{"formula": "c-Si", "case": "Au_Si-Sb_Si associate, charge -1, spin 1/2, about Cs symmetry, nucleus: Si with 3 Si at 2.32 to 2.33 Å and 1 Au at 2.35 Å, 2.35 Å from the atom with the most spin", "xc": "DD-PBE0 on HSE06 geometries", "Voronoi spin population of the atom [electrons]": 0.015}
{"formula": "Ge-I", "case": "Bi_Ge-v_Ge associate, at the measured lattice, charge 0, spin 1/2, about Cs symmetry, nucleus: Ge with 4 Ge at 2.44 to 2.46 Å, 4.18 Å from the atom with the most spin, mean of 2 alike", "xc": "hybrid DFT (HSE06)", "remark": "probably depends on the cell's size; sensitive to the k-mesh", "Voronoi spin population of the atom [electrons]": 0.020, "local s-channel spin population (PAW-sphere projection) [electrons]": 0.001, "integrated p spin density inside the atomic PAW sphere [electrons]": 0.011}
{"formula": "monoclinic HfO2", "case": "S_O-Ti_Hf associate, charge -2, spin 1, on the O site with 3 Hf at a mean 2.08 Å, about C1 symmetry, nucleus: Ti with 6 O at 2.16 to 2.31 Å and 1 S at 2.33 Å, part of the defect and with the most spin", "xc": "hybrid DFT (HSE06)", "Voronoi spin population of the atom [electrons]": 1.574, "local s-channel spin population (PAW-sphere projection) [electrons]": 0.009, "integrated p spin density inside the atomic PAW sphere [electrons]": 0.013, "d-projected spin magnetization within the atom's PAW sphere [electrons]": 1.465}
{"formula": "monoclinic ZrO2", "sg": "P21/c", "case": "Nb on Zr's site next to a vacancy of O, charge +2, spin 1/2, on the O site with 3 Zr at a mean 2.09 Å, about C1 symmetry, nucleus: Nb with 6 O at 1.93 to 2.24 Å, part of the defect and with the most spin", "xc": "PBEsol on HSE06 geometries", "Voronoi spin population of the atom [electrons]": 0.582}